Calculated properties

1. Ru(tmm)(CO)₃/CH₃OH thermal ALD process for Ru on Ru(101̄1), doses: 10 Pa for 2 s then 100 Pa for 10 s, with 5 s purges, tmm: trimethylenemethane: a mean-field microkinetic model on rev-vdW-DF2 (worse than guessing on published processes) (remark: this model missed its lab check; the model has no sink for the precursor's carbon, so any that stays limits growth; no growth of Ru, with solid C favoured; that may be false, as this functional puts deposition too far uphill) net growth per cycle (GPC) of Ru at 100 °C 0.00 atoms/nm², net growth per cycle (GPC) of Ru at 200 °C 0.00 atoms/nm², net growth per cycle (GPC) of Ru at 300 °C 0.00 atoms/nm², net growth per cycle (GPC) of Ru at 400 °C 0.00 atoms/nm²